Compound & Space group & System & Theory & Result \\
\hline
SiGe & Pmma, orthorhombic & -1% isotropic strain within the (001) plane & PET-OMat-S (machine-learned potential) & elastic strain energy 1.883 meV per atom; direction-averaged in-plane stress σ$_{ip}$ (positive for tension) -1.382 GPa \\
antifluorite sodium selenide & Fm-3m, cubic & +2% isotropic strain within the (110) plane & PET-OMat-S (machine-learned potential) & elastic strain energy 3.199 meV per atom; direction-averaged in-plane stress σ$_{ip}$ (positive for tension) 0.915 GPa \\
Al$_3$AsSb$_2$ & P3m1, trigonal & uniaxial strain ∥ [0001]: +1.5% & PET-OMAD-S (machine-learned potential) & elastic strain energy 1.780 meV per atom; uniaxial stress σ (positive in tension) 1.411 GPa \\
ceria (CeO$_2$) & Fm-3m, cubic & uniaxial strain ∥ [111]: +2% & LAK & elastic strain energy 1.882 meV per atom; uniaxial stress σ (positive in tension) 2.509 GPa \\
AlIn$_2$N$_3$ & I-4m2, tetragonal & uniaxial strain ∥ [001]: +2.4% & PET-OMat-S (machine-learned potential) & elastic strain energy 2.865 meV per atom; uniaxial stress σ (positive in tension) 2.792 GPa \\
zinc blende boron arsenide & - & (110) biaxial strain, ε$_∥$ = +2.4%, ε$_⊥$ = 0 & GGA-PBEsol & elastic strain energy 17.15 meV per atom; direction-averaged in-plane stress σ$_{ip}$ (positive for tension) 8.056 GPa \\
c-boron phosphide & - & +1.5% isotropic strain within the (001) plane & r²SCAN & elastic strain energy 6.342 meV per atom; direction-averaged in-plane stress σ$_{ip}$ (positive for tension) 5.748 GPa \\
GaBPSb & P3m1, trigonal & uniaxial strain ∥ [0001]: -3% & AM05 & elastic strain energy 12.73 meV per atom; uniaxial stress σ (positive in tension) -7.212 GPa \\